First-principles data

Cu3Au-type NbIr3(110) grown on cubic magnesium germanide (110) by r2SCAN+rVV10 -> smallest cross-interface atomic separation 2.50 Å, interface dipole 0.62 eV
Al occupying the Si site at the junction of C49 TiSi2(010) with Si(001), 1.69×10¹⁴ per cm² by HSE06 (remark: a nearly equal site gives another shift; the contact is strongly strained; an idealized interface; the same calculation in r2SCAN failed its lab check) -> impurity energy at the interface relative to the Si interior -1.32 eV, segregation energy from bulk C49-TiSi2 -0.31 eV, partitioning energy of the impurity between C49-TiSi2 and Si, referenced to bulk Si -1.01 eV
lead iodide/Sb2Te2Se bilayer by r2SCAN+rVV10 -> E_bind 10.67 meV Å⁻², interfacial distance 3.747 Å, interface dipole -0.039 eV
hexagonal magnesium(10-10) grown on anti-ThCr2Si2-type Gd2BiO2(103) by r2SCAN+rVV10 -> interfacial work of separation 1.10 J m⁻², smallest cross-interface atomic separation 1.98 Å, Φ(Mg) − Φ(Gd2BiO2) 0.13 eV
AlTa deposited on a-Al2O3 by r²SCAN (remark: a learned potential made the glass) -> work function of the metal surface exposed by separating the interface 4.236 eV, work of adhesion W_ad for rigid separation 1.752 J m⁻²
orthorhombic Nb2B3(010) grown on orthorhombic AlGaN2(010) [wurtzite (10-10)] by r2SCAN+rVV10 (remark: this method failed a lab check: work of separation) -> interfacial work of separation 2.71 J m⁻²
zirconia(111) (baddeleyite type) with a nickel monoaluminide (110) overlayer by r2SCAN+rVV10 with HSE06 band edges -> φ_Bn 1.22 eV
lead iodide/phosphorene bilayer by r2SCAN+rVV10 with HSE06 band edges (remark: this method failed a lab check: barrier for holes) -> ΔE_v (phosphorene relative to PbI2) 1.409 eV